Simulation summary

| Crystal | System | Functional | Remark | Result |
|---|---|---|---|---|
| amorphous ZrSiO4 | reaction Zr-O + H2O → Zr-OH + H-O of one molecule with one Zr-O bond, at one 1.99 Å bond picked as typical, with the attacked Zr bonded to 8 O, and the leaving O to 1 Si and 1 Zr at an angle of 160° to the bond | transition-state theory on r²SCAN+rVV10 | not checked against measurements; a learned potential made the glass; other bonds change too; the search is unsure in glasses with a metal; rough, as the saddle's unstable mode wasn't resolved; the attacked bond doesn't fully break; a higher saddle may lie on the way; no tunnelling or back reaction | log10 of the rate per bond in s⁻¹ (in equilibrium with the gas at 1 bar, 400 °C) -7.9; log10 of the rate per bond in s⁻¹ (in equilibrium with the gas at 1 bar, 900 °C) -2.6 |
| a-CaMgSi₂O₆ | reaction Ca-O + H2O → Ca-OH + H-O of one molecule with one Ca-O bond, attack at the Ca of one CaO6 unit, on a typical 2.27 Å bond whose leaving O is linked to 1 Si and 2 Ca at 117° and 135° to it | transition-state theory on r²SCAN+rVV10 | not checked against measurements; a learned potential made the glass; other bonds change too; may be several orders of magnitude too high; the search is unsure in glasses with a metal; the attacked bond doesn't fully break; no tunnelling or back reaction | log10 of the rate per bond in s⁻¹ (in equilibrium with the gas at 1 bar, 25 °C) -19.3 |
| a-Hf₂Si₂O₅N₂ | reaction Si-O + H2O → Si-OH + H-O of one molecule with one Si-O bond, one typical site, d(Si–O) = 1.7 Å, attacked Si bound to 3 O + 1 N, leaving O to 2 Si + 1 Hf, ∠(attacked–leaving–neighbor) = 121°, 127° | transition-state theory on r²SCAN+rVV10 | not checked against measurements; a learned potential made the glass; other bonds change too; the search is unsure in glasses with a metal; no tunnelling or back reaction | log10 of the rate per bond in s⁻¹ (in equilibrium with the gas at 1 bar, 400 °C) -11.2; log10 of the rate per bond in s⁻¹ (in equilibrium with the gas at 1 bar, 900 °C) -4.4 |
| amorphous HfSiO4 | reaction Hf-O + NH3 → Hf-NH2 + H-O of one molecule with one Hf-O bond, at one 1.93 Å bond picked for a low transition state, with the attacked Hf bonded to 6 O, and the leaving O to 2 Hf at an angle of 144° to the bond | transition-state theory on r²SCAN+rVV10 | not checked against measurements; a learned potential made the glass; other bonds change too; the search is unsure in glasses with a metal; the attacked bond doesn't fully break; no tunnelling or back reaction | log10 of the rate per bond in s⁻¹ (in equilibrium with the gas at 1 bar, 400 °C) 6.7; log10 of the rate per bond in s⁻¹ (in equilibrium with the gas at 1 bar, 900 °C) 5.9 |
| a-MgSiO₃ | reaction Si-O + NH3 → Si-NH2 + H-O of one molecule with one Si-O bond, at one 1.56 Å bond picked for a low transition state and for a low product, with the attacked Si bonded to 4 O, and the leaving O to 1 Si and 1 Mg at an angle of 135° to the bond | transition-state theory on r²SCAN+rVV10 | not checked against measurements; a learned potential made the glass; other bonds change too; may be several orders of magnitude too high; the search is unsure in glasses with a metal; the attacked bond doesn't fully break; a higher saddle may lie on the way; no tunnelling or back reaction | log10 of the rate per bond in s⁻¹ (in equilibrium with the gas at 1 bar, 25 °C) -11.6 |
| densified SiO₂ glass | reaction Si-O + H2O → Si-OH + H-O of one molecule with one Si-O bond, for one representative 1.62 Å Si–O bond, attacked Si coordinated by 4 O, leaving O by 2 Si, Si–O–Si angle 137° | transition-state theory on r²SCAN+rVV10 | not checked against measurements; the glass is a bond-switching model; other bonds change too; rough, as the saddle's unstable mode wasn't resolved; the attacked bond doesn't fully break; no tunnelling or back reaction | log10 of the rate per bond in s⁻¹ (in equilibrium with the gas at 1 bar, 400 °C) -7.6; log10 of the rate per bond in s⁻¹ (in equilibrium with the gas at 1 bar, 900 °C) -2.3 |
| a-Al₂O₃ | reaction Al-O + NH3 → Al-NH2 + H-O of one molecule with one Al-O bond, for one representative 1.82 Å Al–O bond, attacked Al coordinated by 5 O, leaving O by 3 Al, at 118° and 132° to the breaking bond | transition-state theory on r²SCAN+rVV10 | not checked against measurements; a learned potential made the glass; other bonds change too; may be several orders of magnitude too high; the search is unsure in glasses with a metal; the attacked bond doesn't fully break; no tunnelling or back reaction | log10 of the rate per bond in s⁻¹ (in equilibrium with the gas at 1 bar, 25 °C) -38.3 |
| a-Zn₂SiO₄ | reaction Zn-O + H2O → Zn-OH + H-O of one molecule with one Zn-O bond, attack at the Zn of one ZnO4 unit, on a typical 1.9 Å bond whose leaving O is linked to 1 Si and 2 Zn at 113° and 119° to it | transition-state theory on r²SCAN+rVV10 | not checked against measurements; a learned potential made the glass; other bonds change too; may be several orders of magnitude too high; the search is unsure in glasses with a metal; rough, as the saddle's unstable mode wasn't resolved; the attacked bond doesn't fully break; includes a lasting rearrangement of the glass; a higher saddle may lie on the way; no tunnelling or back reaction | log10 of the rate per bond in s⁻¹ (in equilibrium with the gas at 1 bar, 25 °C) -15.4 |
| a-Ta₂O₅ | reaction Ta-O + H2O → Ta-OH + H-O of one molecule with one Ta-O bond, single 2.06 Å bond picked for low TS energy, attacked Ta 5-fold coordinated by O, leaving O 2-fold coordinated by Ta, bond angle at that O 139° | transition-state theory on r²SCAN+rVV10 | not checked against measurements; a learned potential made the glass; other bonds change too; may be several orders of magnitude too high; the search is unsure in glasses with a metal; the attacked bond doesn't fully break; no tunnelling or back reaction | log10 of the rate per bond in s⁻¹ (in equilibrium with the gas at 1 bar, 25 °C) 8.4 |
| amorphous Al2SiO5 | reaction Si-O + H2O → Si-OH + H-O of one molecule with one Si-O bond, at one 1.57 Å bond picked for a low transition state, with the attacked Si bonded to 4 O, and the leaving O to 1 Si and 1 Al at an angle of 147° to the bond | transition-state theory on r²SCAN+rVV10 | not checked against measurements; a learned potential made the glass; other bonds change too; the search is unsure in glasses with a metal; the attacked bond doesn't fully break; no tunnelling or back reaction | log10 of the rate per bond in s⁻¹ (in equilibrium with the gas at 1 bar, 400 °C) 6.8; log10 of the rate per bond in s⁻¹ (in equilibrium with the gas at 1 bar, 900 °C) 6.1 |
| a-Na₂Si₂O₅ | reaction Si-O + H2O → Si-OH + H-O of one molecule with one Si-O bond, attack on the Si of one SiO4 unit, at a 1.67 Å bond selected for a low-lying product, leaving O shared by 2 Si and 1 Na at 92° and 150° to that bond | transition-state theory on r²SCAN+rVV10 | not checked against measurements; a learned potential made the glass; other bonds change too; may be several orders of magnitude too high; the search is unsure in glasses with a metal; rough, as the saddle's unstable mode wasn't resolved; no tunnelling or back reaction | log10 of the rate per bond in s⁻¹ (in equilibrium with the gas at 1 bar, 25 °C) -6.1 |
| amorphous Si2N2O | reaction Si-O + H2O → Si-OH + H-O of one molecule with one Si-O bond, at one 1.64 Å bond picked as typical, with the attacked Si bonded to 1 O and 3 N, and the leaving O to 2 Si at an angle of 114° to the bond | transition-state theory on r²SCAN+rVV10 | not checked against measurements; a learned potential made the glass; other bonds change too; the attacked bond doesn't fully break; no tunnelling or back reaction | log10 of the rate per bond in s⁻¹ (in equilibrium with the gas at 1 bar, 400 °C) -10.5; log10 of the rate per bond in s⁻¹ (in equilibrium with the gas at 1 bar, 900 °C) -4.0 |
| BPSG with an atomic ratio B:P:Si = 3:2:14 (modeled as Si₂₈B₆P₄O₇₅) | reaction B-O + NH3 → B-NH2 + H-O of one molecule with one B-O bond, one representative 1.35 Å B–O bond in a 149° B–O–Si linkage, with 3 O ligands on the attacked B and 1 B and 1 Si on the leaving O | transition-state theory on r²SCAN+rVV10 | not checked against measurements; the glass is a bond-switching model; other bonds change too; no tunnelling or back reaction | log10 of the rate per bond in s⁻¹ (in equilibrium with the gas at 1 bar, 400 °C) -2.5; log10 of the rate per bond in s⁻¹ (in equilibrium with the gas at 1 bar, 900 °C) 0.7 |
| hydrogenated amorphous silicon, with 10% H (modelled as H12Si108) | reaction Si-Si + NH3 → Si-NH2 + H-Si of one molecule with one Si-Si bond, at one 2.37 Å bond picked as typical, with the attacked Si bonded to 4 Si, and the leaving Si to 4 Si at angles of 90°, 96° and 116° to the bond | transition-state theory on r²SCAN+rVV10 | not checked against measurements; a learned potential made the glass; other bonds change too; some cells of the glass have a lower form; the highest of 2 saddles; no tunnelling or back reaction | log10 of the rate per bond in s⁻¹ (in equilibrium with the gas at 1 bar, 400 °C) -17.2; log10 of the rate per bond in s⁻¹ (in equilibrium with the gas at 1 bar, 900 °C) -8.0 |
| a-InGaZnO₄ | reaction In-O + H2O → In-OH + H-O of one molecule with one In-O bond, one site picked for a low TS, d(In–O) = 2.12 Å, CN(attacked In) = 6 O, CN(leaving O) = 1 Zn + 2 In, angles to the bond at O = 116°, 138° | transition-state theory on r²SCAN+rVV10 | not checked against measurements; a learned potential made the glass; other bonds change too; the search is unsure in glasses with a metal; the attacked bond doesn't fully break; no tunnelling or back reaction | log10 of the rate per bond in s⁻¹ (in equilibrium with the gas at 1 bar, 400 °C) 6.1; log10 of the rate per bond in s⁻¹ (in equilibrium with the gas at 1 bar, 900 °C) 5.5 |
| amorphous SiOCN with 11% H (modelled as Si40O40N18C10H14) | reaction Si-N + H2O → Si-OH + H-N of one molecule with one Si-N bond, at one 1.76 Å bond picked as typical, with the attacked Si bonded to 2 O and 2 N, and the leaving N to 3 Si at angles of 119° and 124° to the bond | transition-state theory on r²SCAN+rVV10 | not checked against measurements; the glass is a bond-switching model; includes a lasting rearrangement of the glass; no tunnelling or back reaction | log10 of the rate per bond in s⁻¹ (in equilibrium with the gas at 1 bar, 400 °C) -5.7; log10 of the rate per bond in s⁻¹ (in equilibrium with the gas at 1 bar, 900 °C) -1.2 |
| hydrogenated a-SiC containing 42 atom % H (Si₄₀C₄₄H₆₀ supercell) | reaction Si-Si + H2 → Si-H + H-Si of one molecule with one Si-Si bond, for a typical Si–Si bond of 2.41 Å, with 3 C and 1 Si neighbors on the attacked atom and 3 C and 1 Si on the leaving atom, whose other bonds make angles of 100°, 104° and 118° with this bond | transition-state theory on r²SCAN+rVV10 | not checked against measurements; the glass is a bond-switching model; other bonds change too; the highest of 4 saddles; the search may have missed a lower form; no tunnelling or back reaction | log10 of the rate per bond in s⁻¹ (in equilibrium with the gas at 1 bar, 400 °C) -23.9; log10 of the rate per bond in s⁻¹ (in equilibrium with the gas at 1 bar, 900 °C) -11.0 |
| amorphous Si-O-C network in which 9% of the atoms are C and none are H (model stoichiometry Si₄₂C₁₀O₆₄) | reaction Si-C + NH3 → Si-NH2 + H-C of one molecule with one Si-C bond, Si–C 1.89 Å, one bond taken as typical, target Si linked to 3 O and 1 C, outgoing C linked to 4 Si at 107°/114°/117° to the bond | transition-state theory on r²SCAN+rVV10 | not checked against measurements; the glass is a bond-switching model; other bonds change too; may be several orders of magnitude too high; no tunnelling or back reaction | log10 of the rate per bond in s⁻¹ (in equilibrium with the gas at 1 bar, 25 °C) -44.3 |
| Si₃₂P₄O₇₄ model of phosphosilicate glass with one phosphorus atom per eight silicon atoms | reaction P-O + NH3 → P-NH2 + H-O of one molecule with one P-O bond, single 1.58 Å bond picked for low TS energy, attacked P 4-fold coordinated by O, leaving O 2-fold coordinated by P, bond angle at that O 132° | transition-state theory on r²SCAN+rVV10 | not checked against measurements; the glass is a bond-switching model; other bonds change too; rough, as the saddle's unstable mode wasn't resolved; no tunnelling or back reaction | log10 of the rate per bond in s⁻¹ (in equilibrium with the gas at 1 bar, 400 °C) -5.9; log10 of the rate per bond in s⁻¹ (in equilibrium with the gas at 1 bar, 900 °C) -1.4 |